Computed values

We ran r²SCAN on substitutional W on the Cd site in cinnabar cadmium telluride (P3121) (sublattice concentration 1/12) (remark: doubtful: the moment doesn't fit the electron count, so bands are partly filled on this k-mesh) and found that its calculated energy gap between occupied and unoccupied states is 0.000 eV.
When TiRuPtAl(110) (P4mm) (6.6 Å thick) is calculated with HSE06, the vacuum work function is 4.80 eV.
When a (110)-oriented slab of LaYInGa (roughly 8 Å in thickness, outermost In sites occupied by Sn) is calculated with HISS+SOC, the vacuum work function is 3.74 eV.
When ZrSnS3Te (P3m1) is calculated with rVV10, the average DOS within approximately ±0.4 eV of the Fermi level is 0.178 states/eV per atom.
We ran HSE06 on ZnBi2MnO6 (R3) and found that its calculated largest spacing between adjacent energy levels near the Fermi level is 2.238 eV, its calculated energy gap between occupied and unoccupied states is 2.238 eV and its largest atomic spin magnetic moment is 2.732 μ_B.
When neutral antisite Pd on the Au sublattice (next to 4 Au and 8 Pd) in Pd3Au4 (Immm) (35-atom supercell, Au-rich conditions) is calculated with SevenNet-l3i5 (machine-learned potential), the E_f is 0.41 eV.
When BaCuPd2O4 (Ama2) is calculated with MACE-MPA-0 (machine-learned potential), the bulk elastic modulus is 128 GPa.
When Ti3Pd3Ge2Si (P-62m) is calculated with AM05, the average DOS within approximately ±0.2 eV of the Fermi level is 0.508 states/eV per atom.
We ran HSEsol on TiVO4(110) (C2221) (4.6 Å thick) and found that its conduction band minimum below the vacuum level is 5.03 eV.
When SrCa5Zn6(100) (Cmmm) (7.8 Å thick) is calculated with HSE06, the average DOS within approximately ±0.2 eV of the Fermi level is 0.664 states/eV per atom.
We ran r²SCAN on LaPtGe3 (Fmm2) and found that its a-axis lattice constant is 6.403 Å, its length of lattice vector b is 6.411 Å, its lattice parameter c is 9.880 Å, its volumetric mass density is 9.039 g/cc, its mean distance to the closest neighbouring atom is 2.638 Å and its average distance between Ge and its 4 nearest neighbours is 2.598 Å.
We ran rVV10 on MnV2S6 (C2/m) and found that its V/N is 17.8 A^3/atom.